Calculated properties

## RaSnO3 (Pm-3m)
HSE results
heat of formation: -2.1 eV per atom

## Sc2Te3 (C2/m)
optB86b-vdW results
heat of formation: -1.2 eV per atom

## Fe₁₅V₄Ti₅Si₈ (#216)
r²SCAN results
heat of formation: -0.4 eV per atom

## Ta₃Y₂LaO₁₂ (#15)
r²SCAN results
heat of formation: -3.5 eV per atom

## Nb₆MgO₁₆ (#1)
GGA-PBEsol results
heat of formation: -2.7 eV per atom

## MoZr₂Te₂ (#139)
optB86b-vdW results
heat of formation: -0.6 eV per atom

## Mg₃KGeAs (#129)
r²SCAN results
heat of formation: -0.6 eV per atom

## spinel Rh₂MgO₄
r²SCAN results
heat of formation: -1.5 eV per atom

## RbHf6(CN2)2F21 (C2/m)
r2SCANh results
heat of formation: -3.3 eV per atom

## LaSmB₂O₆ (#148)
HSE results
heat of formation: -3.2 eV per atom

## Bi₄ThAc₃ (#65)
r²SCAN results
heat of formation: -1.2 eV per atom

## V₂Cu₅NaS₈ (#111)
r²SCAN results
heat of formation: -0.8 eV per atom

## Ti₉In₂N₈ (#164)
GGA-PBEsol results
heat of formation: -1.7 eV per atom

## Al₄Cu₁₂Ge₃SiS₂₀ (#1)
r²SCAN results
heat of formation: -0.6 eV per atom

## Zn₂CuCa₂AsP₂ (#186)
r²SCAN results
heat of formation: -0.9 eV per atom

## Sn₂₁Au₂₁Pt₄Sc₂₅Sb₄ (#160)
r2SCAN+rVV10 results
heat of formation: -0.9 eV per atom

## CsSnTeF (P4mm)
r2SCAN+rVV10 results
heat of formation: -1.5 eV per atom

## InBaNaTe₂ (#156)
r2SCAN+rVV10 results
heat of formation: -1.1 eV per atom

## Al₃ZrC₃ (#194)
GGA-PBEsol results
heat of formation: -0.3 eV per atom

## SnGeS2 (P21/m)
r2SCAN+rVV10 results
heat of formation: -0.2 eV per atom

## Lu2ZnO4 (Fd-3m)
r²SCAN results
heat of formation: -3.1 eV per atom

## WTe2 (R-3m)
r2SCAN+rVV10 results
heat of formation: -0.1 eV per atom
measured: WTe2 (Pmn21): formation enthalpy = -0.131 eV/atom (single crystal, 298.15 K, fluorine combustion calorimetry)

## ZrWO4 (I41/amd)
r2SCAN+U results
heat of formation: -2.9 eV per atom

## CdPd₆Rh₄Si₅ (#6)
r²SCAN results
heat of formation: -0.6 eV per atom